DFT-r2SCAN predicts that InNb6Te8 [P-6] has an atomic volume of 24.8 Å^3/atom.